DFT results

Compound  Symmetry  Case  Theory  Result
(001) Mg2GeSi2O8 surface  #12  7.6 Å film  MACE-MPA-0 (machine-learned potential)  specific surface energy 1.24 J/m2
ordered Ga0.375Al0.625P  #38  neutral interstitial H atom, 32-atom cell, from the pure elements  r2SCAN+D3(BJ)-ATM  E_form 2.02 eV
Sn4GeTe5  I4  (100) surface, 14.7 Å film  r²SCAN  conduction band minimum below the vacuum level 3.74 eV
Sc2ZnAl2  #127  -  DFT-LDA  D(E) averaged from about 0.4 eV below to about 0.4 eV above E_F 0.551 states/eV per atom
NbMo2N3  P6322  -  PET-MAD-S 1.6 (machine-learned potential)  polycrystalline shear modulus in the Voigt-Reuss-Hill approximation 164.8 GPa; E_VRH 413.7 GPa; largest normal-mode wavenumber at the simulation cell's Brillouin-zone center 550.0 cm-1; ΔH_mix relative to MoN (P63/mmc) and NbN (P63/mmc) -15.26 meV/atom; Poisson's ratio (Voigt–Reuss–Hill average) 0.255; longitudinal acoustic velocity (polycrystalline average) 7.553 km s⁻¹
ordered InAs0.375Sb0.625  #160  neutral vacancy on the Sb sublattice (site 4 of 5), 48-atom cell  r²SCAN  mean outward displacement of first-shell atoms from the defect site -0.385 Å; largest displacement of a host atom 0.605 Å
Pb2SeTe  Pm  Sb substituting for Te (site 3 of 3), 1 in 6  r2SCAN+rVV10  substitution energy E_sub 1.30 eV
(010) SrCuBiS3 surface  #11  3.9 Å film  r²SCAN  VBM depth below vacuum 4.57 eV